| formula | space group | theory | result | lab value |
|---|---|---|---|---|
| NaO₃RbTi | C2/c, monoclinic | r²SCAN | mean atomic volume 14.9 Å^3/atom | - |
| Fe₂O₅Sr₂ | Pnma, orthorhombic | r²SCAN+U | formation energy per atom -2.42 eV per atom | Fe2O5Sr2 (Ima2): formation enthalpy -509.6 kcal/mol (298 K) |